Boltzmann equation in PET-MAD, on a structure that the potential relaxed and DFT didn't gives Y2W3O12 (space group C2/c) (temperature: 300) a directionally averaged lattice contribution to the thermal conductivity at 300 K (MLFF + BTE) of 1.33 W/(m K), a MLIP-BTE lattice thermal conductivity κ_L in the best-conducting direction at 300 K of 1.39 W/(m K), a smallest eigenvalue of κ_lat (ML potential, phonon BTE, T = 300 K) of 1.22 W/(m K), a lattice thermal conductivity anisotropy ratio κ_max/κ_min at 300 K (BTE, machine-learned potential) of 1.14, an average lattice thermal conductivity without isotope scattering at 300 K from the Boltzmann transport equation with a machine-learned interatomic potential of 1.33 W/(m K) and an avg. phonon linewidth/frequency (300 K, BTE, ML potential) of 3.49 %.

Boltzmann equation in PET-MAD, on a structure that the potential relaxed and DFT didn't predicts that Ba3Ga3TaSi2O14 (space group P321) (temperature: 300) has a directionally averaged lattice contribution to the thermal conductivity at 300 K (MLFF + BTE) of 2.54 W/(m K), a MLIP-BTE lattice thermal conductivity κ_L in the best-conducting direction at 300 K of 3.37 W/(m K), a smallest eigenvalue of κ_lat (ML potential, phonon BTE, T = 300 K) of 2.13 W/(m K), a lattice thermal conductivity anisotropy ratio κ_max/κ_min at 300 K (BTE, machine-learned potential) of 1.58, an average lattice thermal conductivity without isotope scattering at 300 K from the Boltzmann transport equation with a machine-learned interatomic potential of 2.55 W/(m K) and an avg. phonon linewidth/frequency (300 K, BTE, ML potential) of 2.63 %.

Boltzmann equation in PET-MAD, on a structure that the potential relaxed and DFT didn't gives Pt3ZnO6 (space group Cmmm, no. 65) (temperature: 300) a directionally averaged lattice contribution to the thermal conductivity at 300 K (MLFF + BTE) of 23.46 W/(m K), a MLIP-BTE lattice thermal conductivity κ_L in the best-conducting direction at 300 K of 32.06 W/(m K), a smallest eigenvalue of κ_lat (ML potential, phonon BTE, T = 300 K) of 16.43 W/(m K), a lattice thermal conductivity anisotropy ratio κ_max/κ_min at 300 K (BTE, machine-learned potential) of 1.95, an average lattice thermal conductivity without isotope scattering at 300 K from the Boltzmann transport equation with a machine-learned interatomic potential of 23.90 W/(m K) and an avg. phonon linewidth/frequency (300 K, BTE, ML potential) of 1.30 %.

Boltzmann equation in PET-MAD, on a structure that the potential relaxed and DFT didn't predicts that Ga4Tl2Te9 (space group P4/m, no. 83) (temperature: 300) has a directionally averaged lattice contribution to the thermal conductivity at 300 K (MLFF + BTE) of 0.37 W/(m K), a MLIP-BTE lattice thermal conductivity κ_L in the best-conducting direction at 300 K of 0.58 W/(m K), a smallest eigenvalue of κ_lat (ML potential, phonon BTE, T = 300 K) of 0.26 W/(m K), a lattice thermal conductivity anisotropy ratio κ_max/κ_min at 300 K (BTE, machine-learned potential) of 2.21, an average lattice thermal conductivity without isotope scattering at 300 K from the Boltzmann transport equation with a machine-learned interatomic potential of 0.37 W/(m K) and an avg. phonon linewidth/frequency (300 K, BTE, ML potential) of 7.99 %.

Boltzmann equation in PET-MAD, on a structure that the potential relaxed and DFT didn't gives PtCuO2 (space group Pmna, no. 53) (temperature: 300) a directionally averaged lattice contribution to the thermal conductivity at 300 K (MLFF + BTE) of 26.08 W/(m K), a MLIP-BTE lattice thermal conductivity κ_L in the best-conducting direction at 300 K of 31.75 W/(m K), a smallest eigenvalue of κ_lat (ML potential, phonon BTE, T = 300 K) of 19.35 W/(m K), a lattice thermal conductivity anisotropy ratio κ_max/κ_min at 300 K (BTE, machine-learned potential) of 1.64, an average lattice thermal conductivity without isotope scattering at 300 K from the Boltzmann transport equation with a machine-learned interatomic potential of 26.50 W/(m K) and an avg. phonon linewidth/frequency (300 K, BTE, ML potential) of 1.10 %.

Boltzmann equation in PET-MAD, on a structure that the potential relaxed and DFT didn't predicts that AuBiS2 (space group C2/m, no. 12) (temperature: 300) has a directionally averaged lattice contribution to the thermal conductivity at 300 K (MLFF + BTE) of 0.80 W/(m K), a MLIP-BTE lattice thermal conductivity κ_L in the best-conducting direction at 300 K of 1.13 W/(m K), a smallest eigenvalue of κ_lat (ML potential, phonon BTE, T = 300 K) of 0.29 W/(m K), a lattice thermal conductivity anisotropy ratio κ_max/κ_min at 300 K (BTE, machine-learned potential) of 3.91, an average lattice thermal conductivity without isotope scattering at 300 K from the Boltzmann transport equation with a machine-learned interatomic potential of 0.80 W/(m K) and an avg. phonon linewidth/frequency (300 K, BTE, ML potential) of 4.97 %.

Boltzmann equation in PET-OMat, on a structure that the potential relaxed and DFT didn't predicts that Mn3H2F8 (space group C2/m, no. 12) (temperature: 300) (remark: without scattering by spins) has a directionally averaged lattice contribution to the thermal conductivity at 300 K (MLFF + BTE) of 2.18 W/(m K), a MLIP-BTE lattice thermal conductivity κ_L in the best-conducting direction at 300 K of 3.31 W/(m K), a smallest eigenvalue of κ_lat (ML potential, phonon BTE, T = 300 K) of 1.40 W/(m K), a lattice thermal conductivity anisotropy ratio κ_max/κ_min at 300 K (BTE, machine-learned potential) of 2.36, an average lattice thermal conductivity without isotope scattering at 300 K from the Boltzmann transport equation with a machine-learned interatomic potential of 2.19 W/(m K) and a phonon thermal conductivity along a at 300 K from the BTE with MLIP force constants of 1.78 W/(m K).

Boltzmann equation in PET-MAD, on a structure that the potential relaxed and DFT didn't gives CuLiF4 (space group C2/m, no. 12) (temperature: 300) a directionally averaged lattice contribution to the thermal conductivity at 300 K (MLFF + BTE) of 3.31 W/(m K), a MLIP-BTE lattice thermal conductivity κ_L in the best-conducting direction at 300 K of 3.97 W/(m K), a smallest eigenvalue of κ_lat (ML potential, phonon BTE, T = 300 K) of 2.36 W/(m K), a lattice thermal conductivity anisotropy ratio κ_max/κ_min at 300 K (BTE, machine-learned potential) of 1.69, an average lattice thermal conductivity without isotope scattering at 300 K from the Boltzmann transport equation with a machine-learned interatomic potential of 3.33 W/(m K) and an avg. phonon linewidth/frequency (300 K, BTE, ML potential) of 4.61 %.

Boltzmann equation in PET-OMat, on a structure that the potential relaxed and DFT didn't gives MnMgF4 (space group Cmmm, no. 65) (temperature: 300) a directionally averaged lattice contribution to the thermal conductivity at 300 K (MLFF + BTE) of 9.70 W/(m K), a MLIP-BTE lattice thermal conductivity κ_L in the best-conducting direction at 300 K of 13.05 W/(m K), a smallest eigenvalue of κ_lat (ML potential, phonon BTE, T = 300 K) of 7.34 W/(m K), a lattice thermal conductivity anisotropy ratio κ_max/κ_min at 300 K (BTE, machine-learned potential) of 1.78, an average lattice thermal conductivity without isotope scattering at 300 K from the Boltzmann transport equation with a machine-learned interatomic potential of 9.73 W/(m K) and an avg. phonon linewidth/frequency (300 K, BTE, ML potential) of 2.33 %.

Boltzmann equation in PET-MAD, on a structure that the potential relaxed and DFT didn't predicts that AlMgLiF6 (space group P312, no. 149) (temperature: 300) has a directionally averaged lattice contribution to the thermal conductivity at 300 K (MLFF + BTE) of 8.16 W/(m K), a MLIP-BTE lattice thermal conductivity κ_L in the best-conducting direction at 300 K of 8.40 W/(m K), a smallest eigenvalue of κ_lat (ML potential, phonon BTE, T = 300 K) of 8.04 W/(m K), a lattice thermal conductivity anisotropy ratio κ_max/κ_min at 300 K (BTE, machine-learned potential) of 1.04, an average lattice thermal conductivity without isotope scattering at 300 K from the Boltzmann transport equation with a machine-learned interatomic potential of 8.21 W/(m K) and an avg. phonon linewidth/frequency (300 K, BTE, ML potential) of 1.70 %.

Boltzmann equation in PET-MAD, on a structure that the potential relaxed and DFT didn't gives Cd3Cu6As4S12 (space group R3, no. 146) (temperature: 300) a directionally averaged lattice contribution to the thermal conductivity at 300 K (MLFF + BTE) of 1.79 W/(m K), a MLIP-BTE lattice thermal conductivity κ_L in the best-conducting direction at 300 K of 1.99 W/(m K), a smallest eigenvalue of κ_lat (ML potential, phonon BTE, T = 300 K) of 1.68 W/(m K), a lattice thermal conductivity anisotropy ratio κ_max/κ_min at 300 K (BTE, machine-learned potential) of 1.19, an average lattice thermal conductivity without isotope scattering at 300 K from the Boltzmann transport equation with a machine-learned interatomic potential of 1.79 W/(m K) and an avg. phonon linewidth/frequency (300 K, BTE, ML potential) of 3.90 %.

Boltzmann equation in PET-MAD, on a structure that the potential relaxed and DFT didn't gives MoW5O12 (space group P212121, no. 19) (temperature: 300, grain: 50) a directionally averaged lattice contribution to the thermal conductivity at 300 K (MLFF + BTE) of 15.99 W/(m K), a MLIP-BTE lattice thermal conductivity κ_L in the best-conducting direction at 300 K of 17.13 W/(m K), a smallest eigenvalue of κ_lat (ML potential, phonon BTE, T = 300 K) of 14.28 W/(m K), a lattice thermal conductivity anisotropy ratio κ_max/κ_min at 300 K (BTE, machine-learned potential) of 1.20, an average lattice thermal conductivity without isotope scattering at 300 K from the Boltzmann transport equation with a machine-learned interatomic potential of 16.13 W/(m K) and an avg. phonon linewidth/frequency (300 K, BTE, ML potential) of 0.63 %.

Boltzmann equation in PET-MAD, on a structure that the potential relaxed and DFT didn't gives MgCsSb (space group P4/nmm, no. 129) (temperature: 300) a directionally averaged lattice contribution to the thermal conductivity at 300 K (MLFF + BTE) of 2.20 W/(m K), a MLIP-BTE lattice thermal conductivity κ_L in the best-conducting direction at 300 K of 2.80 W/(m K), a smallest eigenvalue of κ_lat (ML potential, phonon BTE, T = 300 K) of 0.98 W/(m K), a lattice thermal conductivity anisotropy ratio κ_max/κ_min at 300 K (BTE, machine-learned potential) of 2.86, an average lattice thermal conductivity without isotope scattering at 300 K from the Boltzmann transport equation with a machine-learned interatomic potential of 2.22 W/(m K) and an avg. phonon linewidth/frequency (300 K, BTE, ML potential) of 1.72 %.

Boltzmann equation in PET-MAD, on a structure that the potential relaxed and DFT didn't predicts that phenakite (beryllium silicate) (temperature: 300) has a directionally averaged lattice contribution to the thermal conductivity at 300 K (MLFF + BTE) of 59.67 W/(m K), a MLIP-BTE lattice thermal conductivity κ_L in the best-conducting direction at 300 K of 79.62 W/(m K), a smallest eigenvalue of κ_lat (ML potential, phonon BTE, T = 300 K) of 49.70 W/(m K), a lattice thermal conductivity anisotropy ratio κ_max/κ_min at 300 K (BTE, machine-learned potential) of 1.60, an average lattice thermal conductivity without isotope scattering at 300 K from the Boltzmann transport equation with a machine-learned interatomic potential of 60.18 W/(m K) and an avg. phonon linewidth/frequency (300 K, BTE, ML potential) of 0.30 %.

Boltzmann equation in PET-OMat, on a structure that the potential relaxed and DFT didn't predicts that YGdO2S (space group P3m1, no. 156) (temperature: 300) has a directionally averaged lattice contribution to the thermal conductivity at 300 K (MLFF + BTE) of 10.60 W/(m K), a MLIP-BTE lattice thermal conductivity κ_L in the best-conducting direction at 300 K of 12.02 W/(m K), a smallest eigenvalue of κ_lat (ML potential, phonon BTE, T = 300 K) of 7.74 W/(m K), a lattice thermal conductivity anisotropy ratio κ_max/κ_min at 300 K (BTE, machine-learned potential) of 1.55, an average lattice thermal conductivity without isotope scattering at 300 K from the Boltzmann transport equation with a machine-learned interatomic potential of 10.71 W/(m K) and an avg. phonon linewidth/frequency (300 K, BTE, ML potential) of 1.49 %.

Boltzmann equation in PET-MAD, on a structure that the potential relaxed and DFT didn't predicts that Sc2LaBaTlSe2S4 (space group Cc, no. 9) (temperature: 300) has a directionally averaged lattice contribution to the thermal conductivity at 300 K (MLFF + BTE) of 0.50 W/(m K), a MLIP-BTE lattice thermal conductivity κ_L in the best-conducting direction at 300 K of 0.70 W/(m K), a smallest eigenvalue of κ_lat (ML potential, phonon BTE, T = 300 K) of 0.37 W/(m K), a lattice thermal conductivity anisotropy ratio κ_max/κ_min at 300 K (BTE, machine-learned potential) of 1.90, an average lattice thermal conductivity without isotope scattering at 300 K from the Boltzmann transport equation with a machine-learned interatomic potential of 0.50 W/(m K) and an avg. phonon linewidth/frequency (300 K, BTE, ML potential) of 6.35 %.

Boltzmann equation in PET-MAD, on a structure that the potential relaxed and DFT didn't predicts that yttrium oxyfluoride (YOF) (space group P4/nmm, no. 129) (temperature: 300, grain: 20) has a directionally averaged lattice contribution to the thermal conductivity at 300 K (MLFF + BTE) of 5.97 W/(m K), a MLIP-BTE lattice thermal conductivity κ_L in the best-conducting direction at 300 K of 7.02 W/(m K), a smallest eigenvalue of κ_lat (ML potential, phonon BTE, T = 300 K) of 3.87 W/(m K), a lattice thermal conductivity anisotropy ratio κ_max/κ_min at 300 K (BTE, machine-learned potential) of 1.81, an average lattice thermal conductivity without isotope scattering at 300 K from the Boltzmann transport equation with a machine-learned interatomic potential of 5.97 W/(m K) and an avg. phonon linewidth/frequency (300 K, BTE, ML potential) of 5.00 %.

Boltzmann equation in PET-MAD, on a structure that the potential relaxed and DFT didn't gives HfZnLuN3 (space group R3m, no. 160) (temperature: 300) a directionally averaged lattice contribution to the thermal conductivity at 300 K (MLFF + BTE) of 11.28 W/(m K), a MLIP-BTE lattice thermal conductivity κ_L in the best-conducting direction at 300 K of 11.99 W/(m K), a smallest eigenvalue of κ_lat (ML potential, phonon BTE, T = 300 K) of 9.87 W/(m K), a lattice thermal conductivity anisotropy ratio κ_max/κ_min at 300 K (BTE, machine-learned potential) of 1.22, an average lattice thermal conductivity without isotope scattering at 300 K from the Boltzmann transport equation with a machine-learned interatomic potential of 11.45 W/(m K) and an avg. phonon linewidth/frequency (300 K, BTE, ML potential) of 1.80 %.

Boltzmann equation in PET-OMat, on a structure that the potential relaxed and DFT didn't predicts that Ga2AuCuTe4 (space group I-4, no. 82) (temperature: 300) has a directionally averaged lattice contribution to the thermal conductivity at 300 K (MLFF + BTE) of 1.25 W/(m K), a MLIP-BTE lattice thermal conductivity κ_L in the best-conducting direction at 300 K of 1.28 W/(m K), a smallest eigenvalue of κ_lat (ML potential, phonon BTE, T = 300 K) of 1.18 W/(m K), a lattice thermal conductivity anisotropy ratio κ_max/κ_min at 300 K (BTE, machine-learned potential) of 1.09, an average lattice thermal conductivity without isotope scattering at 300 K from the Boltzmann transport equation with a machine-learned interatomic potential of 1.26 W/(m K) and an avg. phonon linewidth/frequency (300 K, BTE, ML potential) of 4.52 %.

Boltzmann equation in PET-MAD, on a structure that the potential relaxed and DFT didn't predicts that HgAu6Si22P6 (space group R-3, no. 148) (temperature: 300) has a directionally averaged lattice contribution to the thermal conductivity at 300 K (MLFF + BTE) of 19.75 W/(m K), a MLIP-BTE lattice thermal conductivity κ_L in the best-conducting direction at 300 K of 20.70 W/(m K), a smallest eigenvalue of κ_lat (ML potential, phonon BTE, T = 300 K) of 19.28 W/(m K), a lattice thermal conductivity anisotropy ratio κ_max/κ_min at 300 K (BTE, machine-learned potential) of 1.07, an average lattice thermal conductivity without isotope scattering at 300 K from the Boltzmann transport equation with a machine-learned interatomic potential of 20.10 W/(m K) and an avg. phonon linewidth/frequency (300 K, BTE, ML potential) of 0.50 %.

Boltzmann equation in PET-MAD, on a structure that the potential relaxed and DFT didn't gives silicon dioxide (SiO2) (space group C2/c, no. 15) (temperature: 300) a directionally averaged lattice contribution to the thermal conductivity at 300 K (MLFF + BTE) of 6.39 W/(m K), a MLIP-BTE lattice thermal conductivity κ_L in the best-conducting direction at 300 K of 7.71 W/(m K), a smallest eigenvalue of κ_lat (ML potential, phonon BTE, T = 300 K) of 5.14 W/(m K), a lattice thermal conductivity anisotropy ratio κ_max/κ_min at 300 K (BTE, machine-learned potential) of 1.50, an average lattice thermal conductivity without isotope scattering at 300 K from the Boltzmann transport equation with a machine-learned interatomic potential of 6.41 W/(m K) and an avg. phonon linewidth/frequency (300 K, BTE, ML potential) of 1.50 %. Experiment gives SiO2 (amorphous, fused silica) a thermal conductivity of 1.4 W/(m K) (bulk).

Boltzmann equation in PET-MAD, on a structure that the potential relaxed and DFT didn't predicts that Mo2In2BiLuO12 (space group P2/c, no. 13) (temperature: 300) has a directionally averaged lattice contribution to the thermal conductivity at 300 K (MLFF + BTE) of 2.01 W/(m K), an average lattice thermal conductivity without isotope scattering at 300 K from the Boltzmann transport equation with a machine-learned interatomic potential of 2.02 W/(m K), an avg. phonon linewidth/frequency (300 K, BTE, ML potential) of 3.73 %, a relative coherence contribution to the lattice thermal conductivity at 300 K (BTE, machine-learned potential) of 25.58 %, a 4ph share of the total scattering rate of heat-carrying phonons at 300 K (phonon BTE with an ML potential) of 7.1 % and a cutoff MFP giving half of the total lattice thermal conductivity at 300 K by the BTE with a machine-learned force field of 11.8 nm.

Boltzmann equation in PET-MAD, on a structure that the potential relaxed and DFT didn't gives TaNaTe2 (space group P63/mmc, no. 194) (temperature: 300) a directionally averaged lattice contribution to the thermal conductivity at 300 K (MLFF + BTE) of 4.39 W/(m K), a MLIP-BTE lattice thermal conductivity κ_L in the best-conducting direction at 300 K of 5.66 W/(m K), a smallest eigenvalue of κ_lat (ML potential, phonon BTE, T = 300 K) of 1.85 W/(m K), a lattice thermal conductivity anisotropy ratio κ_max/κ_min at 300 K (BTE, machine-learned potential) of 3.07, an average lattice thermal conductivity without isotope scattering at 300 K from the Boltzmann transport equation with a machine-learned interatomic potential of 4.43 W/(m K) and an avg. phonon linewidth/frequency (300 K, BTE, ML potential) of 1.50 %.

Boltzmann equation in PET-MAD, on a structure that the potential relaxed and DFT didn't gives ZnAlAsSe (space group P3m1) (temperature: 300, grain: 20) a directionally averaged lattice contribution to the thermal conductivity at 300 K (MLFF + BTE) of 17.84 W/(m K), a MLIP-BTE lattice thermal conductivity κ_L in the best-conducting direction at 300 K of 18.94 W/(m K), a smallest eigenvalue of κ_lat (ML potential, phonon BTE, T = 300 K) of 15.64 W/(m K), a lattice thermal conductivity anisotropy ratio κ_max/κ_min at 300 K (BTE, machine-learned potential) of 1.21, an average lattice thermal conductivity without isotope scattering at 300 K from the Boltzmann transport equation with a machine-learned interatomic potential of 18.43 W/(m K) and an avg. phonon linewidth/frequency (300 K, BTE, ML potential) of 0.81 %.